Rh interstitial in a-Ir45Ta55, relaxed from the largest voids, site-averaged by DFT (r2SCAN) (remark: a learned potential made the glass) -> net atomic charge of Rh at its resting site from Bader analysis -0.93 e, atomic volume of Rh at its relaxed site from Bader analysis 17.0 Å^3, magnetic moment of Rh at its equilibrium site 0.0 Bohr magnetons, equilibrium distance between Rh and the closest atom 2.49 Å
gaseous GeH3(NCO)⁺, doublet, cation of: (isocyanato)germane by ωB97X-D3(BJ) -> ZPE correction 0.950 eV, harmonic wavenumber of the lowest-frequency vibration 62 1/cm, highest normal-mode frequency (harmonic) 2300 1/cm
Mo3Al (space group Pm-3n, no. 223), Cl interstitial defect (Cl_i), energetically preferred site, Cl with 3 Mo and 2 Al neighbors by DFT (r2SCAN) -> partial charge on chlorine from Bader analysis -1.21 e, Cl Bader volume 14.5 Å^3
bixbyite In2O3 (space group Ia-3, no. 206), C-H pair (C_O–H_i), charge -1, atom: O with 4 In at 2.09 to 2.36 Å, 2.8 Å from the defect by DFT (r2SCAN) -> net Bader charge on O in the ground state -1.30 e, change in O Bader charge relative to the perfect crystal -0.01 e
the gas-phase dissociative electron attachment e⁻ + GeCl2(NMe2) → GeCl(NMe2) + Cl⁻ by ωB97M-V//ωB97X-D3(BJ) (remark: not checked against measurements) -> reaction threshold energy from thermochemistry at 0 K -1.64 eV
single Mo atom on freestanding monolayer h-BN with one B vacancy by rev-vdW-DF2 on r2SCAN+rVV10 geometries (remark: the same calculation in r2SCAN+rVV10 missed its lab check) -> adsorption energy at the most stable site, relative to the isolated atom (positive = bound) 9.77 eV, ETS (through-sheet penetration, free atom = 0) -7.68 eV, relative energy of the deepest site (zero: adatom on pristine sheet) -9.51 eV, energy relative to an adatom on the pristine sheet at the transition state for passing through -7.42 eV
Mo–Sb pair (neutral atoms, isolated), lowest-energy electronic solution found by scalar-relativistic r2SCAN -> energy of the HOMO with the atoms 0.8 Å apart -4.12 eV, energy of the HOMO with the atoms 0.9 Å apart -4.22 eV, energy of the HOMO with the atoms 1 Å apart -4.17 eV, energy of the HOMO with the atoms 1.1 Å apart -4.05 eV, energy of the HOMO with the atoms 1.2 Å apart -4.01 eV, energy of the HOMO with the atoms 1.3 Å apart -4.00 eV
O vacancy near the amorphous SiO2/amorphous InGaZnO4 interface, site in the amorphous InGaZnO4 film, 0.8 Å off interface 1, bonds to 1 gallium, 1 indium and 1 silicon by hybrid DFT (HSE06) (remark: one site in one model; a metastable level; the glass itself may hold the carrier; this method missed its lab check; includes rebonding) -> vertical transition level relative to the a-InGaZnO4 valence band maximum, q = 0 → +1 0.69 eV, E_relax after vertical transition (0 → +1) 1.92 eV, configuration-coordinate difference ΔQ between the +1 and 0 charge states 24.1 amu^½ Å